At the r2SCAN meta-GGA level, an In atom (bonded to 5 O; to 4 O without the defect; 3.47 Å from the defect) at an O vacancy (charge +2; the missing O was bonded to 1 Ga and 2 Zn; nearest metals Zn at 2.4 Å, Ga at 2.5 Å, Zn at 2.7 Å, Zn at 3.0 Å and Zn at 3.4 Å) in amorphous In-Ga-Zn oxide (In:Ga:Zn = 5:1:3) (remark: such values missed their lab check, which had only other elements; a learned potential made the glass; includes a lasting rearrangement of the glass; the sign means little, as η is near 1) shows a ¹¹⁵In quadrupolar coupling constant C_Q of -256 MHz and an asymmetry parameter η of the electric field gradient tensor of 0.94.
According to r2SCAN+rVV10, the reaction [C4H9S]* + HfCl4 → Cl* + [C4H9S]HfCl3 at a full inhibitor layer of butanethiol (bound by BuSH + OH* → C4H9S* + H2O; 5.2 per nm²) on amorphous InGaZnO<sub>4</sub> surface bearing 6.9 OH groups per nm² (1.16 nm² supercell) (remark: not checked against measurements; one patch of a glass that a learned potential made; the separated products may be too high; the slab has a lower form) has a ΔE<sub>r</sub> for non-interacting reactants going to non-interacting products of 0.36 eV.
At the HSE06 hybrid DFT level, a silicon interstitial defect (Si<sub>i</sub>) in bromellite (beryllium oxide) (remark: a lower state may be missing; the host's gap may be too narrow; this method missed its lab check) shows a (+4/+2) thermodynamic transition level above the valence band edge of 3.78 eV, a (+4/+2) thermodynamic transition level below the conduction band edge of 5.79 eV, a (+2/0) thermodynamic transition level above the valence band edge of 6.11 eV, a (+2/0) thermodynamic transition level below the conduction band edge of 3.45 eV, a (0/-1) thermodynamic transition level above the valence band edge of 6.57 eV and a (0/-1) thermodynamic transition level below the conduction band edge of 2.99 eV.
According to rev-vdW-DF2//r2SCAN+rVV10, the removal of one surface atom as PtO2(g) on bare Pt(111) following oxygen adsorption, 15.0 × 10¹⁴ cm⁻² O added (0.80 nm² surface cell) (remark: not checked against measurements; a rebuilt layer, which a real surface needn't reach; an upper bound) has a ΔE<sub>rem</sub> (minimum over sites found, any ligands supplied by the surface) of 3.75 eV.
According to LDA on r2SCAN+rVV10 geometries, a Pca2_1 ZrO<sub>2</sub> (010) slab in vacuum (2 cation layers) (bulk P along [001], 2 surface oxygen per face per 27 Å² cell replaced, each by 2 fluorine atoms) (remark: not checked against measurements) has a ΔE<sub>bulk</sub> of the parent phase relative to the m-phase (P21/c) of 40.1 meV per cation.
At the r2SCAN meta-GGA level, substitutional Fe on the Al site at a pure-screw threading dislocation (b = c) in aluminum nitride in P6<sub>3</sub>mc, hexagonal (b = [0001], u = [0001], lowest-energy core of those found, linear defect density 1/(10.0 Å)) (remark: this method missed its lab check in Si) shows a defect–dislocation binding energy at E<sub>F</sub> = E<sub>V</sub> + 1.18 eV, positive for attraction of 1.78 eV and a defect–dislocation binding energy at E<sub>F</sub> = E<sub>V</sub> + 3.33 eV, positive for attraction of 2.40 eV.
At the ωB97X-D3(BJ) level, gaseous Co(CO)2(NO)(PH3) (name: dicarbonyl(nitrosyl)(phosphine)cobalt) shows a Hirshfeld charge on Co of -0.04 e, a charge per CO ligand (Hirshfeld) of -0.02 e, a Hirshfeld charge on the nitrosyl ligand of -0.14 e and a Hirshfeld charge of the phosphine ligand of 0.21 e.
According to transition-state theory on r2SCAN+rVV10, tricarbonyl(trimethylenemethane)ruthenium adsorbed on a full inhibitor layer of butylphosphonic acid (bound by BuPO3H2 + OH* → PC4H10O3* + H2O; 3.4 per nm²), less one molecule per cell, on amorphous SiO2 with 4.1 OH per nm² (1.45 nm² cell, gas at 10 Pa) (remark: not checked against measurements; one patch of a glass that a learned potential made; the slab has a lower form; with estimated vibrations) has a log10 of the equilibrium fractional coverage by the intact molecule at 250 °C, ignoring reactions of -7.7.
At the DFT (PBEsol) level, Ruddlesden-Popper-type Sr<sub>2</sub>TiO<sub>4</sub> ((001) film clamped to the lattice of SrMoO3, space group Fmm2, the ideal Ruddlesden-Popper cell's axes a ≤ b, single domain at 0 K and fixed strain) (remark: the same calculation in r2SCAN+rVV10 missed its lab check; functionals disagree on how polar it is; the cell is polar, so this may be a frozen ferroelectric's response; its symmetry isn't settled) shows an average static dielectric constant of 246, a total (electronic + ionic) out-of-plane dielectric constant of 17.8, a static dielectric constant ε<sub>0</sub> in the a direction of 361, a static permittivity ε<sub>b</sub> of 361 and an ε<sub>c</sub>(0) of 17.8.
At the HSE06 hybrid DFT level, the In adatom defect in free-standing monolayer MoTe<sub>2</sub> (2H phase) (remark: such sites, shapes and spins missed their lab check) shows a vertical height of In above the outermost atomic layer of the monolayer, charge state 0 of 2.38 Å, a Bader charge of In for the defect in charge state 0 of 0.58 e, a nearest-neighbour In–Te distance in charge state -1 of 3.10 Å, a vertical height of In above the outermost atomic layer of the monolayer, charge state -1 of 2.25 Å and a Bader charge of In for the defect in charge state -1 of 0.53 e.
According to RPBE + harmonic transition-state theory on rescaled rev-vdW-DF2 geometries and vibrations, C migration at Pd(100) (toward the bulk) (1.6 C/nm², most stable surface site → most stable subsurface site within the top 2.15 Å) has a common logarithm of the first-order rate constant (s⁻¹) at 200 °C of -0.9, a common logarithm of the first-order rate constant (s⁻¹) at 300 °C of 1.5 and a common logarithm of the first-order rate constant (s⁻¹) at 400 °C of 3.2.
At the HSE06 (partly with r2SCAN force constants) + T-matrix and Boltzmann transport level, an iron-for-boron substitution (Fe<sub>B</sub>) in c-boron nitride (1E20 defects/cc, defect charge +1, free-carrier scattering off) (remark: the same calculation in r2SCAN missed its lab check on dopants that give free carriers; the defect's scattering is probably a little low; from a small supercell, whose images affect the defect strongly) shows a κ<sub>ph</sub> at T = 200 K of 631 W/(m·K), a κ<sub>ph</sub> at T = 400 K of 343 W/(m·K) and a κ<sub>ph</sub> at T = 600 K of 289 W/(m·K).
According to PBEsol ΔSCF on r2SCAN+rVV10 geometries, a Co atom (bonded to 5 C, and to 3 Ir of the surface) of intact adsorbed CoCp2 on adsorbate-free Ir (111) facet (adsorption density 0.98 nm⁻²) (remark: not checked against measurements; partly dissociated, with a bond stretched by over 18%; less sure for a transition metal in a compound) has a core-level Co 2p3/2 binding-energy shift (relative to Co bonded to 7 C in gaseous CoCp(CO)2, after adding the adsorbate-free surface's work function) of -2.22 eV.
According to HSE06 on r2SCAN geometries, an O atom (bonded to 3 In and 1 Zn at 2.02 to 2.28 Å) in amorphous In-Ga-Zn oxide (In:Ga:Zn = 2:2:1) (defect-free, quenched sample 7) (remark: such values missed their lab check; a learned potential made the glass) has a ¹⁷O quadrupole coupling C_Q (eQV_zz/h) of -2.24 MHz.
According to r2SCAN+rVV10//rev-vdW-DF2, SiHCl<sub>3</sub>* → SiHCl<sub>2</sub>* + Cl* on Cu(111) (remark: not checked against measurements) has an energy change of the surface reaction, each species adsorbed on its own of -0.94 eV.
According to transition-state theory on HSE06-D3(BJ)//r2SCAN+rVV10, the reaction MoCl5 → MoCl4* + Cl* at a full inhibitor layer of dichlorodimethylsilane (bound by SiMe2Cl2 + H* → SiC2H6Cl* + HCl; 3.6 per nm²) on amorphous Al<sub>2</sub>O<sub>3</sub> surface bearing 7.2 OH groups per nm² (lateral cell area 1.11 nm², under 10 Pa of gas) (remark: not checked against measurements; a surface atom is drawn up, over an unknown barrier; an inhibitor lifts off the surface, over an unknown barrier; from a constrained structure, not a true saddle; includes a rearrangement of the surface; one patch of a glass that a learned potential made; other bonds change too; the final products' energy is unknown; the slab has a lower form; the top may be a constrained point on the way into the layer; with estimated vibrations) has a log10 of the site-normalized net reaction rate in s⁻¹ at 250 °C, with competing channels neglected of -33.6, a log10 of the site-normalized net reaction rate in s⁻¹ at 400 °C, with competing channels neglected of -26.7 and a log10 of the site-normalized net reaction rate in s⁻¹ at 550 °C, with competing channels neglected of -22.2.
At the r2SCAN+rVV10 level, a periodic (110) heterostructure of rutile-structured TiO<sub>2</sub> and SnO<sub>2</sub> (space group Pm, stress-free 1/1 cation-layer sequence, a ≤ b along the ideal rutile cell axes) (remark: not checked against measurements; undoped rutile TiO2 comes out much too soft) shows a mean Ti polar displacement along the a axis of 0.124 Å, a mean Ti polar displacement along the b axis of 0.124 Å and an average Ti polar off-centering along c of 0.043 Å.
According to r2SCAN+rVV10, a lone Na atom on free-standing graphene with a triangular tetravacancy (central C and its three neighbours missing) singly H-terminated at its 6 rim sites (TS for passing through the sheet) has a ΔE<sub>def</sub>(sheet) of 0.35 eV.
At the CCSD(T)//ωB97X-D3(BJ) level, the gas-phase dissociative electron attachment e⁻ + tBuSH → (CH3)2CSH⁻ + CH3 (parent molecule: tert-butanethiol) (remark: not checked against measurements) shows a thermodynamic threshold energy at 0 K of 2.92 eV.
At the HSE06 hybrid DFT level, interstitial H near the Si(001)/HfO<sub>2</sub> interface (7.9 Å into the Si from interface 2, the lower (001) face of Si against HfO2, bonded to 2 Si at charge +1, bonded to 1 Si at charge -1, Fermi level at the VBM of Si, against H2 molecules) (remark: one site in one model; its depth differs with its charge; not checked against measurements) shows a ΔH<sub>f</sub> (q = +1) of 0.83 eV.
According to HSE06 hybrid DFT, amorphous indium gallium oxide (2:1 In:Ga) with one O replaced by N (n-type limit (E<sub>F</sub> at the CBM), chemical potentials set by ½N<sub>2</sub> and ½O<sub>2</sub>, original first shell of the O site: Ga at 1.83 Å, In at 2.03 and 2.11 Å) (remark: a learned potential made the glass; not checked against measurements, and a related check on crystals missed; one site in one model) has a charged-state formation energy (q = +1) of 5.28 eV and a charged-state formation energy (q = -1) of 4.36 eV.
According to transition-state theory on rev-vdW-DF2//r2SCAN+rVV10, the reaction Ru(tmm)(CO)3 → Ru(tmm)(CO)2* + CO* (Ru(tmm)(CO)3 = tricarbonyl(trimethylenemethane)ruthenium) at a full inhibitor layer of 1,3-dimethylimidazol-2-ylidene (bound by IMe → C5H7N2* + ½ H2; 3.8 per nm²) on bare (0001) face of ruthenium (lateral cell area 1.57 nm², under 10 Pa of gas) (remark: not checked against measurements; from a constrained structure, not a true saddle; with estimated vibrations) has a decadic logarithm of the rate coefficient in s⁻¹ for reaction out of the adsorbed state at 250 °C of -28.1.
At the r2SCAN+rVV10 level, the reaction [C4H7O]* + MoF6 → F* + [C4H7O]MoF5* at a full inhibitor layer of butanal (bound by butanal → C4H7O* + ½ H2; 5.6 per nm²) on TiN(100) (clean surface) (1.78 nm² supercell) (remark: not checked against measurements; its electronic state is in doubt; other bonds change too) shows an energy of the adsorbed products relative to the separated reactants of -2.94 eV.
At the ωB97M-V//ωB97X-D3(BJ) level, gaseous OMCTS (name: octamethylcyclotetrasiloxane) shows a proportion of C 2p character in the vertically ionised molecular orbital of 52 %, a proportion of O 2p character in the vertically ionised molecular orbital of 32 %, a proportion of Si 3p character in the vertically ionised molecular orbital of 5 %, a proportion of H 1s character in the vertically ionised molecular orbital of 4 %, a proportion of C 2s character in the vertically ionised molecular orbital of 4 % and a hole-orbital RMS radius (vertical ionisation) of 2.4 Å.
At the transition-state theory with Eckart tunneling on ωB97M-V//ωB97X-D3(BJ) level, the addition WOF<sub>4</sub>(g) + BH<sub>3</sub>(g) → WH(BH<sub>2</sub>O)F<sub>4</sub>(g) (remark: not checked against measurements; overstated, as the saddle lies below the reactants; may be far slower at low pressure) shows a base-10 logarithm of the limiting high-pressure rate constant k<sub>∞</sub> in cm³ molecule⁻¹ s⁻¹ at 100 °C of -13.5, a base-10 logarithm of the limiting high-pressure rate constant k<sub>∞</sub> in cm³ molecule⁻¹ s⁻¹ at 200 °C of -13.3, a base-10 logarithm of the limiting high-pressure rate constant k<sub>∞</sub> in cm³ molecule⁻¹ s⁻¹ at 300 °C of -13.2 and a base-10 logarithm of the limiting high-pressure rate constant k<sub>∞</sub> in cm³ molecule⁻¹ s⁻¹ at 400 °C of -13.1.
According to ωB97M-V//ωB97X-D3(BJ), the gas-phase dissociative ionization e⁻ + MoCl4(NCMe) → MoCl3(NCMe) + Cl⁺ + 2 e⁻ (NCMe: acetonitrile) (remark: not checked against measurements) has a thermodynamic threshold energy at 0 K of 16.34 eV.
According to HSE06 on r2SCAN geometries, an O atom (bonded to 2 In and 1 Zn; to 3 In and 1 Zn without the defect; 3.86 Å from the defect) at an O vacancy holding one H (charge +1; as H on metal; the missing O was bonded to 1 In, 1 Ga and 2 Zn; nearest metals Zn at 2.0 Å, Zn at 2.0 Å, Ga at 2.2 Å, In at 2.9 Å and Zn at 3.1 Å) in amorphous In-Ga-Zn oxide (In:Ga:Zn = 2:1:2) (remark: such values missed their lab check; a learned potential made the glass; includes a lasting rearrangement of the glass) has a ¹⁷O quadrupole coupling C_Q (eQV_zz/h) of 5.04 MHz.
At the CCSD(T)//PBE0-D3(BJ) level, the gas-phase reaction MoOCl4 → MoCl4 + O (remark: not checked against measurements) shows a reaction enthalpy for bond cleavage at 298 K of 459.3 kJ/mol.
At the LAK + Boltzmann transport level, C54 TiSi2(001) with 8.3 O atoms per nm², deposited at random and annealed (mean of 2 samples, 157 Å² surface cell, with a the shortest axis and c the longest) (remark: the same calculation in r2SCAN missed its lab check on pure metals; the bare face reconstructs in this cell) shows a complement of the specularity parameter, 1 - p (0 for specular scattering) of 0.811, an excess resistivity × film thickness per surface, thick-film limit, mean over current directions of 13.28 μΩ cm nm, a one surface's contribution to (ρ − ρ<sub>0</sub>)d in a thick film with current along [100] of 14.42 μΩ cm nm and a one surface's contribution to (ρ − ρ<sub>0</sub>)d in a thick film with current along [010] of 12.11 μΩ cm nm.
At the r2SCAN-D4/SMD//B3LYP-D4 with no outer waters and a literature proton hydration energy level, the formation of [TeOF<sub>5</sub>(OH)]²⁻ and H⁺ from [TeOF<sub>5</sub>]⁻ and H<sub>2</sub>O in water (remark: the same calculation in ωB97M-V/SMD missed its lab check; the method's mean absolute error on like measurements is 4.0 log units) shows a pK_a at 25 °C of 15.9.
At the PBEsol + Kubo-Greenwood level, randomly placed Al atoms on Ti sites in Al3Ti in I4/mmm (D022 structure, 3.1 per 100 lattice sites, or 12% of the Ti sites, atoms at rest, averaged over directions) (remark: not checked against measurements) shows a residual resistivity ρ<sub>0</sub> of 80.8 μΩ-cm and a ratio of residual resistivity ρ<sub>0</sub> to defect content of 26 μΩ cm per % of sites.
At the ωB97M-V//ωB97X-D3(BJ) level, the gas-phase ion-pair formation e⁻ + SiCl2(thf) → SiCl(thf)⁺ + Cl⁻ + e⁻ (thf: tetrahydrofuran) (remark: not checked against measurements) shows a thermodynamic threshold energy at 0 K of 6.42 eV.